v2-sregTM run on NdAuAl in P-62m finished: spin polarisation near the Fermi level = 60.91 %, maximum local spin moment = 2.962 μ_B
DFT (r2SCAN) run on Sc2FeVO6 in R3 finished: spin polarisation near the Fermi level = -11.49 %, maximum local spin moment = 3.964 μ_B